BLYP gives monoclinic Lu5Ir2 (110) [C2/c, no. 15] (11.6 Å film) (remark: doubtful: it includes the strain energy of another functional's geometry) a γ_surf of 1.13 J/m^2.

HSE06 predicts that monoclinic MgTl2Cl4 (110) [C2/m, no. 12] (10.8 Å film) has a γ_surf of 0.11 J/m^2.

HSE06 predicts that the (001) surface of PtSbSe [P213] (12.7 Å film) (remark: doubtful: it includes the strain energy of another functional's geometry) has a γ_surf of 0.29 J/m^2.

LDA gives tetragonal MoIr3Al2 (110) [P4/mmm, no. 123] (8.1 Å film) (remark: doubtful: it includes the strain energy of another functional's geometry) a γ_surf of 2.96 J/m^2.

HSE06 predicts that monoclinic Pb3SSe2 (010) [P21/m, no. 11] (8.5 Å film) has a γ_surf of 0.24 J/m^2.

PET-OMat-S (machine-learned potential) gives hexagonal ZrCuAl (10-10) [P-62m, no. 189] (5.7 Å film) a γ_surf of 1.88 J/m^2.

SevenNet-l3i5 (machine-learned potential) gives the (100) surface of Cs2RhF4Cl2 [I4/mmm] (6.9 Å film) a γ_surf of 0.12 J/m^2.

PBEsol gives the (100) surface of SrIrNiSb2 [P4/nmm] (9.1 Å film) a γ_surf of 0.87 J/m^2.

r²SCAN+rVV10 predicts that monoclinic MgV2O6 (001) [C2/c, no. 15] (10.8 Å film) has a γ_surf of 1.05 J/m^2.

r2SCAN gives the (110) surface of PtAl3 [Pnma] (7.6 Å film) a γ_surf of 1.25 J/m^2.

r²SCAN+D4+SOC predicts that hexagonal SrAgP (11-20) [P63/mmc, no. 194] (4.4 Å film) (remark: doubtful: it includes the strain energy of another functional's geometry) has a γ_surf of 0.98 J/m^2.

r²SCAN+SOC gives rhombohedral Zr2S3 (11-20) [R-3, no. 148] (12.3 Å film) (remark: doubtful: it includes the strain energy of another functional's geometry) a γ_surf of 0.83 J/m^2.